Computed values

TaNbN2 [P-6m2]
functional: PBEsol
formation energy: -1.33 eV per atom

D022 Al3Ta
functional: PBEsol
in-plane ρ0 × λ (⊥ c): 56.68 10⁻¹⁶ Ω m²
ρλ figure of merit for c-axis transport: 40.58 10⁻¹⁶ Ω m²

tetragonal CoRuZrSi2 [I-4m2, tetragonal]
functional: LAK
calculated energy band gap: 0.00 eV

wurtzite BeO
functional: PBEsol
bulk modulus B0: 219 GPa
experimental value: bulk modulus = 220.1 GPa (298 K, isothermal)